Computed values

With PBEsol on r²SCAN+rVV10 geometries, we obtain for TiO2:Nd,Ta (rutile, 1 Nd_Ti + 1 Ta_Ti in 16 f.u.) (lowest-energy arrangement identified, zero stress, space group Cm (No. 8), axes of the ideal rutile cell with a ≤ b) (remark: not checked against measurements; the rutile cell is partly reconstructed; the rutile cell can't hold a distortion that may lower it) a site-averaged aa component of the Ti Born effective charge tensor of 6.07 e, a bb component of the Born effective charge tensor averaged over Ti sites of 6.07 e, a ⟨Z*_cc⟩ of Ti of 7.16 e, a site-averaged aa component of the Nd Born effective charge tensor of 4.32 e, a bb component of the Born effective charge tensor averaged over Nd sites of 4.32 e and a ⟨Z*_cc⟩ of Nd of 4.99 e.